First-principles data

When VN (vanadium nitride) in P63/mmc is calculated with GGA-PBE, the density of states within about 0.2 eV of the Fermi level is 0.503 states/eV per atom and the mean Fermi velocity is 2.653 10⁵ m/s.
We ran GGA-PBEsol on the (11-20) GeSi4C surface in P3m1 (7.2-Å-thick slab) and found that its density of states within about 0.2 eV of the Fermi level is 0.241 states/eV per atom.
When a 2D form of HfNbSe4 in P2/m (thickness of 2 layers) is calculated with PBE+D3(BJ), the density of states within about 0.2 eV of the Fermi level is 0.429 states/eV per atom.
When the (11-20) surface of CaMg in R-3m (3.7 Å film) is calculated with GGA-PBE, the density of states within about 0.2 eV of the Fermi level is 1.157 states/eV per atom.
We ran GGA-PBE on a (001)-oriented film of Au (gold) (roughly 12 angstroms thick) and found that its density of states within about 0.2 eV of the Fermi level is 0.291 states/eV per atom.
When Al2Ni in P-3m1 is calculated with GGA-PBEsol, the density of states within about 0.2 eV of the Fermi level is 0.383 states/eV per atom and the mean Fermi velocity is 6.331 10⁵ m/s.
When the (11-20) surface of Al2Cu in P-3m1 (5.7 Å film) is calculated with LDA (remark: doubtful), the density of states within about 0.2 eV of the Fermi level is 0.351 states/eV per atom.
We ran r²SCAN on the (100) surface plane of Ni2B (dinickel boride) in I4/mcm (5.0-Å-thick slab) and found that its density of states within about 0.2 eV of the Fermi level is 0.594 states/eV per atom.
When the (100) HfTiAg surface in I4mm (4.6-Å-thick slab) is calculated with GGA-PBEsol, the density of states within about 0.2 eV of the Fermi level is 1.470 states/eV per atom.
We ran GGA-PBEsol on the (010) Pd7Se2 surface in P21/c (8.0-Å-thick slab) and found that its density of states within about 0.2 eV of the Fermi level is 0.677 states/eV per atom.
We ran WC on the (010) MoMn surface in Cmmm (8.5-Å-thick slab) (remark: doubtful) and found that its density of states within about 0.2 eV of the Fermi level is 1.106 states/eV per atom, its spin polarisation near the Fermi level is 22.52 % and its largest spin moment on one atom is 2.433 μB.
When the (100) surface of TaW in C2/m (6.4 Å film) is calculated with r²SCAN, the density of states within about 0.2 eV of the Fermi level is 1.048 states/eV per atom.